Computed values

DFT (r2SCAN) run on ordered PbTe₀.₁S₀.₁Se₀.₈ (#2) finished: alloy formation enthalpy from the C2/m parent compounds Pb₅SSe₄ and Pb₅TeSe₄ = 3.683 meV atom⁻¹